{"formula": "YSc2N3", "sg": "Cmcm, orthorhombic", "case": "(100) surface plane, 11.4 Å thick film", "xc": "r²SCAN", "electron affinity χ [eV]": 2.26}
{"formula": "CaY2Se4", "sg": "Imma, orthorhombic", "case": "(110) surface plane, 14.5 Å thick film", "xc": "HSE06", "theoretical direct gap Eg,dir [eV]": 2.372}
{"formula": "Ti2InN", "sg": "R-3m", "xc": "r²SCAN", "lattice constant a [angstrom]": 3.069, "lattice constant c [angstrom]": 21.11}
{"formula": "V12Co3Pd", "sg": "Fm-3, cubic", "xc": "MACE-MPA-0 (machine-learned potential)", "arithmetic mean of the Voigt and Reuss shear moduli [GPa]": 68.02, "Hill-averaged Young's modulus [GPa]": 178.7, "highest zone-center phonon frequency of the computed cell [cm^-1]": 177.4, "enthalpy of mixing ΔH_mix from the Pm-3n end members V3Co and V3Pd [meV/atom]": -0.961, "Poisson's ratio from the Hill-averaged bulk and shear moduli": 0.314, "polycrystalline longitudinal sound velocity [km/s]": 5.856}